DFT results

formula & space group & case & theory & remark & formation energy [eV] \\
\hline
Al3Pd & Pnma, orthorhombic & neutral Al monovacancy (site 1 of 2), 32-atom cell, Pd-rich & MACE-MPA-0 (machine-learned potential) & - & 0.48 \\
ZnLaCa & I4mm, tetragonal & neutral La antisite on the Ca site, 27-atom cell, from the pure elements & PET-OMat-S (machine-learned potential) & - & -0.05 \\
Cu2Ta3 & I4/mmm, tetragonal & neutral Cu monovacancy, 25-atom cell, Cu-rich & r2SCAN+SOC & doubtful: it includes the strain energy of another functional's geometry & 1.60 \\
TiNbMo6 & Amm2 & neutral Ti-on-Nb antisite, 32-atom cell, from the pure elements & hybrid DFT (HSE06) & doubtful: it includes the strain energy of another functional's geometry & 0.20 \\
Al5Ga2Ca2 & P4/mmm, tetragonal & neutral Al monovacancy (12-fold site), 36-atom cell, from the pure elements & hybrid DFT (HSE06) & doubtful: it includes the strain energy of another functional's geometry & 0.30 \\
Pb7SSe4Te2 & C2/m, monoclinic & neutral Li at an interstitial site, 42-atom cell, from the pure elements & DFT (r2SCAN) & doubtful & -0.32 \\
ordered Ga0.25Al0.75As0.5P0.5 & Pm, monoclinic & neutral As monovacancy (next to 4 Al), 32-atom cell, from the pure elements & WC & doubtful: it includes the strain energy of another functional's geometry & 3.80 \\
LuNi4Cd & F-43m & neutral Ni-on-Cd antisite, 24-atom cell, from the pure elements & SevenNet-l3i5 (machine-learned potential) & - & 0.47 \\
InZr4SiC2 & P-6m2, hexagonal & neutral Si antisite on the In site, 32-atom cell, from the pure elements & r2SCAN+D3(BJ)-ATM & - & 0.31 \\
NiPdFe & I4mm, tetragonal & neutral Ni antisite on the Fe site, 27-atom cell, from the pure elements & DFT (PBEsol) & - & -0.05 \\
Pt8Y2P & Cm, monoclinic & neutral N at an interstitial site, 33-atom cell, from the pure elements & hybrid DFT (HSE06) & doubtful: it includes the strain energy of another functional's geometry & 1.68 \\
Ta3Nb2N5 & P-6m2 & neutral Ta-on-Nb antisite, 40-atom cell, from the pure elements & r2SCAN+SOC & - & 0.00 \\
Ag2PdF5 & P-1, triclinic & neutral Ag monovacancy, 32-atom cell, from the pure elements & DFT (r2SCAN) & - & 0.70 \\
Zn2Ag5Mg & I4/mcm, tetragonal & neutral Zn monovacancy, 32-atom cell, from the pure elements & DFT (PBEsol) & doubtful & 0.60 \\
GaZr4C2 & Cmcm, orthorhombic & neutral Zr monovacancy (4-fold site), 42-atom cell, from the pure elements & hybrid DFT (HSE06) & doubtful: it includes the strain energy of another functional's geometry & 6.74 \\
InNi6Sb & P4/mmm, tetragonal & neutral Sb antisite on the Ni site (next to 8 Ni and 4 Sb), 32-atom cell, from the pure elements & OFR2 & doubtful: it includes the strain energy of another functional's geometry & 2.81 \\